Simulation summary

Task: estimate the r²SCAN on HSE06 geometries result for interstitial Cu in diamond cubic Si in Fd-3m (charge 0, spin 1/2, about Td symmetry, nucleus: Si with 4 Si at 2.36 Å, 7.09 Å from the atom with the most spin, mean of 4 alike) (remark: probably depends on the cell's size).
Answer: net spin within the atom's Voronoi cell 0.002 electrons

Q: What does DD-PBE0 on HSE06 geometries give for Cu on Si's site in 3C-SiC in F-43m (3C polytype, charge 0, spin 3/2, about Td symmetry, nucleus: Si with 4 C at 1.89 Å, 5.34 Å from the atom with the most spin, mean of 12 alike)?
A: The net spin within the atom's Voronoi cell is -0.001 electrons.

Q: What does HSE06 give for a substitutional Al impurity at the Hf site complexed with a substitutional W impurity at the Hf site in ordered Hf0.5Zr0.5O2 in Pc (polar orthorhombic phase, Hf and Zr in alternate (001) planes, charge -1, spin 1, about C1 symmetry, nucleus: Zr with 7 O at 2.09 to 2.29 Å, 3.38 Å from the atom with the most spin)?
A: The net spin within the atom's Voronoi cell is 0.007 electrons, the N_s↑ − N_s↓ in the atom's PAW sphere is 0.003 electrons and the d contribution to the site's PAW-sphere spin magnetisation is 0.005 electrons.

Task: estimate the DD-PBE0 on HSE06 geometries result for a substitutional Ir impurity at the Al site in 2H-AlN (charge 0, spin 1, about C3v symmetry, nucleus: Ir with 4 N at 2.06 to 2.07 Å, part of the defect and with the most spin).
Answer: net spin within the atom's Voronoi cell 1.224 electrons

Q: What does PBEsol on HSE06 geometries give for a substitutional Co atom in Ge-I (at the measured lattice, charge -1, spin 1, about C3v symmetry, nucleus: Ge with 4 Ge at 2.45 to 2.47 Å, 3.97 Å from the atom with the most spin, mean of 3 alike) (remark: a mean over unlike nuclei or directions; sensitive to the k-mesh)?
A: The net spin within the atom's Voronoi cell is 0.008 electrons.

Q: What does DD-PBE0 on HSE06 geometries give for a substitutional C impurity at the N site complexed with a substitutional P impurity at the Si site in sinoite (Si2N2O) (charge -1, spin 1/2, about C1 symmetry, nucleus: Si with 1 O at 1.63 Å and 3 N at 1.71 to 1.74 Å, 3.0 Å from the atom with the most spin) (remark: this charge is never the stable one)?
A: The net spin within the atom's Voronoi cell is 0.011 electrons.

Task: estimate the DD-PBE0 on HSE06 geometries result for a substitutional Si impurity at the Hf site complexed with a substitutional Sr impurity at the Hf site in baddeleyite-type HfO2 (charge -1, spin 1/2, about C1 symmetry, nucleus: Hf with 7 O at 2.05 to 2.23 Å, 2.16 Å from the atom with the most spin) (remark: this charge is never the stable one).
Answer: net spin within the atom's Voronoi cell -0.005 electrons

Q: What does DD-PBE0 on HSE06 geometries give for a substitutional Cr impurity at the Sn site in rutile SnO2 (charge 0, spin 1, about D2h symmetry, nucleus: Sn with 6 O at 2.05 to 2.08 Å, 3.16 Å from the atom with the most spin, mean of 2 alike)?
A: The net spin within the atom's Voronoi cell is 0.007 electrons.

Task: estimate the r²SCAN on HSE06 geometries result for a missing Ga atom complexed with an interstitial H atom in zinc blende GaP (charge -1, spin 1/2, about Cs symmetry, nucleus: P with 4 Ga at 2.36 to 2.38 Å, 3.8 Å from the atom with the most spin).
Answer: net spin within the atom's Voronoi cell 0.040 electrons

Q: What does r²SCAN on HSE06 geometries give for a substitutional Mg atom complexed with a substitutional N atom in diamond (C) (charge 0, spin 1/2, about Cs symmetry, nucleus: C with 4 C at 1.48 to 1.55 Å, 1.48 Å from the atom with the most spin)?
A: The net spin within the atom's Voronoi cell is -0.001 electrons.

Task: estimate the PBEsol on HSE06 geometries result for a substitutional La impurity at the Zr site complexed with an interstitial H atom in ZrSiO4 in I41/amd (charge +1, spin 1/2, about C1 symmetry, nucleus: La with 8 O at 2.29 to 2.58 Å, part of the defect, 2.58 Å from the atom with the most spin) (remark: this charge is never the stable one).
Answer: net spin within the atom's Voronoi cell 0.009 electrons

Q: What does HSE06 give for Hf on Al's site next to N on O's site in α-Al2O3 in R-3c (charge +1, spin 1/2, about C1 symmetry, nucleus: Hf with 5 O at 1.97 to 2.14 Å and 1 N at 2.16 Å, part of the defect, 2.16 Å from the atom with the most spin)?
A: The net spin within the atom's Voronoi cell is 0.015 electrons, the N_s↑ − N_s↓ in the atom's PAW sphere is 0.001 electrons, the net p-electron spin within the atom's projector augmented-wave sphere is 0.005 electrons and the d contribution to the site's PAW-sphere spin magnetisation is 0.004 electrons.

Q: What does DD-PBE0 on HSE06 geometries give for a substitutional N impurity at the O site complexed with a substitutional Ta impurity at the Zr site in monoclinic ZrO2 (charge +1, spin 1/2, on the O site with 3 Zr at a mean 2.09 Å, about C1 symmetry, nucleus: Zr with 6 O at 2.03 to 2.26 Å and 1 N at 2.25 Å, 2.25 Å from the atom with the most spin) (remark: this charge is never the stable one)?
A: The net spin within the atom's Voronoi cell is -0.008 electrons.

Task: estimate the PBEsol on HSE06 geometries result for Bi on La's site in hexagonal La2O3 in P-3m1 (charge +1, spin 1/2, about C3v symmetry, nucleus: Bi with 4 O at 2.13 to 2.14 Å, part of the defect, 2.13 Å from the atom with the most spin) (remark: this charge is never the stable one).
Answer: net spin within the atom's Voronoi cell 0.166 electrons

Task: estimate the HSE06 result for Pt on Si's site in zinc-blende SiGe in F-43m (an ordered alloy, charge +1, spin 1/2, about C3v symmetry, nucleus: Si with 4 Ge at 2.40 Å, 7.8 Å from the atom with the most spin, mean of 3 alike) (remark: sensitive to the k-mesh).
Answer: net spin within the atom's Voronoi cell 0.012 electrons, N_s↑ − N_s↓ in the atom's PAW sphere 0.001 electrons and net p-electron spin within the atom's projector augmented-wave sphere 0.005 electrons

Q: What does PBEsol on HSE06 geometries give for Mg on In's site next to P on In's site in zinc-blende InP in F-43m (charge 0, spin 1/2, about C1 symmetry, nucleus: In with 4 P at 2.54 to 2.61 Å, 6.46 Å from the atom with the most spin)?
A: The net spin within the atom's Voronoi cell is 0.021 electrons.

Q: What does r²SCAN on HSE06 geometries give for a substitutional Ti impurity at the Hf site in hafnon (HfSiO4) (charge -1, spin 1/2, about D2d symmetry, nucleus: Ti with 8 O at 2.12 to 2.27 Å, part of the defect and with the most spin)?
A: The net spin within the atom's Voronoi cell is 0.921 electrons.

Task: estimate the r²SCAN on HSE06 geometries result for a Ga antisite on the As site complexed with a substitutional S impurity at the As site in zinc blende GaAs in F-43m (charge 0, spin 1/2, about C1 symmetry, nucleus: Ga with 4 Ga at 2.37 to 2.52 Å, part of the defect and with the most spin) (remark: sensitive to the k-mesh).
Answer: net spin within the atom's Voronoi cell 0.223 electrons